r²SCAN+rVV10 run on cubic ZnSe(111)B with a cubic Li2Te(111) overlayer, fit 3 finished: work of separation = 0.741 J/m^2, closest atomic contact across the interface = 2.45 angstrom, dipole-induced potential shift at the interface = -2.25 eV
r²SCAN+rVV10 run on tetragonal BaTiO3(100) with a cubic CdS(110) overlayer finished: work of separation = 0.797 J/m^2, closest atomic contact across the interface = 2.38 angstrom, dipole-induced potential shift at the interface = 0.811 eV
r²SCAN+rVV10 run on orthorhombic BaTiO3(100) with a cubic LiBr(100) overlayer finished: work of separation = 0.895 J/m^2, closest atomic contact across the interface = 2.13 angstrom, dipole-induced potential shift at the interface = 1.26 eV
r²SCAN+rVV10 run on trigonal MgAl2C2(0001) with a rhombohedral Al4C3(0001) overlayer finished: work of separation = 2.95 J/m^2, closest atomic contact across the interface = 2.11 angstrom, dipole-induced potential shift at the interface = -0.263 eV
r²SCAN+rVV10 run on tetragonal BiOCl(001) with a tetragonal MnGa(001) overlayer (remark: this method failed a lab check: work of separation) finished: work of separation = 0.511 J/m^2
r²SCAN+rVV10 run on Fm-3m Au(111) on R-3m B6P(0001) (remark: this method failed a lab check: work of separation) finished: work of separation = 3.23 J/m^2
r²SCAN+rVV10 run on P63/mmc TaS2(0001) on P63/mmc Ti2AlC(0001) finished: work of separation = 3.40 J/m^2, closest atomic contact across the interface = 2.34 angstrom, work function difference (TaS2 minus Ti2AlC) = 1.39 eV
r²SCAN+rVV10 run on rock-salt MgO(100) with a cubic SrS(100) overlayer, fit 2 finished: work of separation = 0.471 J/m^2, closest atomic contact across the interface = 2.68 angstrom, dipole-induced potential shift at the interface = 0.0146 eV